Calculated properties

## Mo3Al (Pm-3n, cubic), La diffusing by the vacancy mechanism, replacing molybdenum, with a molybdenum-site vacancy as its partner
DFT (r2SCAN) results
local magnetic moment on La in the transition state: 0 μB
relaxation volume ΔV_rel at the transition state: 13.4 Å³
shortest La-Mo interatomic distance at the saddle point: 2.47 Å
shortest La-Al interatomic distance at the saddle point: 2.82 Å